Simulation summary

compound, space group, system, functional, result
Cu3SrO4, No. 223, with the lattice vectors of CaCu3O4, DFT-PBEsol, density of states within about 0.4 eV of the Fermi energy 0.398 states/eV per atom
Pd12V2AlTi, No. 139, -, DFT-PBEsol, density of states within about 0.4 eV of the Fermi energy 0.703 states/eV per atom; highest spin moment of any atom 0.910 μB